According to PBEsol on r2SCAN+rVV10 geometries, perovskite BaTiO<sub>3</sub> with 1 Y substituting for Ti and 1 H interstitial per 8 formula units (lowest-energy configuration found, zero stress, space group P1, pseudocubic axes with a ≤ b ≤ c) (remark: not checked against measurements) has a mean Z*<sub>aa</sub>(H) of 0.41 e, a site-averaged b-axis Born effective charge of hydrogen of 0.94 e and an avg. H Born effective charge (BEC, cc component) of 0.39 e.